Computed values

Calculations on an Au atom occupying a Si lattice site (Au(Si)) in 3C-silicon carbide (net spin 3 μB at charge 0 and 2 μB at charge -1) with HISS (remark: the spin is unsure; such values missed their lab check) yield an emission width at 0 K (electron capture at charge 0) of 0.31 eV and an emission width at 0 K (hole capture at charge -1) of 0.31 eV.
With r2SCAN meta-GGA, we obtain for an Ag atom occupying an Al lattice site (Ag(Al)) in sapphire (alumina) (net spin 2 μB at charge 0 and 1 μB at charge -1) (remark: such values missed their lab check) an emission width at 0 K (electron capture at charge 0) of 0.65 eV and an emission width at 0 K (hole capture at charge -1) of 0.60 eV.
With HISS, we obtain for a N–Ge defect pair (N(i)–Ge(Si)) in silicon (net spin 1 μB at charge 0 and 0 μB at charge -1, in a metastable form at charge -1) (remark: such values missed their lab check) an emission width at 0 K (hole capture at charge -1) of 0.17 eV.
With HSE06 hybrid DFT, we obtain for B on Si's site next to Si on N's site in β-Si3N4 (P63/m) (on the N site with 3 Si neighbours at a mean 1.73 Å, net spin 1 μB at charge -1 and 0 μB at charge -2, in a metastable form at charge -2) (remark: one charge is never the lowest (negative U); the same atoms are lower as another defect; such values missed their lab check) an emission width at 0 K (hole capture at charge -2) of 0.57 eV.
Calculations on Tc on Zr's site in monoclinic ZrO2 (P21/c) (net spin 1 μB at charge -2 and 2 μB at charge -3) with HISS (remark: the spin is unsure; a lower electronic state was found; one charge is never the lowest (negative U); one vibration describes it poorly; the host also self-traps holes; such values missed their lab check) yield an emission width at 0 K (hole capture at charge -3) of 0.42 eV.
Calculations on a C atom occupying an O lattice site (C(O)) in HZO (Pc) (on the O site with 2 Hf + 2 Zr neighbours at a mean 2.19 Å, net spin 1 μB at charge +5 and 0 μB at charge +4) with HISS (remark: it has rearranged away from the named sites; one charge is never the lowest (negative U); an unsure charge correction; a lower structure may be missing; such values missed their lab check) yield an emission width at 0 K (electron capture at charge +5) of 0.68 eV.
Calculations on Ge on B's site in cubic BAs (F-43m) (net spin 0 μB at charge +1 and 1 μB at charge 0) with r2SCAN meta-GGA (remark: one charge would lose its carrier to a band; such values missed their lab check) yield an emission width at 0 K (hole capture at charge 0) of 0.06 eV.
With HISS, we obtain for a Sn atom occupying an Y lattice site (Sn(Y)) in cubic yttrium oxide (Ia-3) (on the Y site with 6 O neighbours at a mean 2.28 Å, net spin 0 μB at charge -1 and 1 μB at charge -2) (remark: one charge is never the lowest (negative U); the host also self-traps holes; such values missed their lab check) an emission width at 0 K (hole capture at charge -2) of 0.46 eV.
With r2SCAN meta-GGA, we obtain for N on the B site (N(B)) in cubic boron nitride (net spin 1 μB at charge -1 and 0 μB at charge -2, in a metastable form at charge -2) (remark: such values missed their lab check) an emission width at 0 K (hole capture at charge -2) of 0.59 eV.
With r2SCAN meta-GGA, we obtain for a Li–Sn defect pair (Li(i)–Sn(Hf)) in monoclinic hafnium oxide (net spin 0 μB at charge +1 and 1 μB at charge 0) (remark: one charge is never the lowest (negative U); the host also self-traps holes; such values missed their lab check) an emission width at 0 K (hole capture at charge 0) of 0.59 eV.
With HSE06 hybrid DFT, we obtain for a missing Al atom (v(Al)) in aluminum arsenide (net spin 2 μB at charge -1 and 1 μB at charge -2) (remark: the spin is unsure; such values missed their lab check) an emission width at 0 K (hole capture at charge -2) of 0.14 eV.
Calculations on a S–Al defect pair (S(Ge)–Al(Ge)) in germanium (net spin 0 μB at charge +1 and 1 μB at charge 0) with r2SCAN meta-GGA (remark: depends on the cell's size; such values missed their lab check) yield an emission width at 0 K (electron capture at charge +1) of 0.04 eV and an emission width at 0 K (hole capture at charge 0) of 0.05 eV.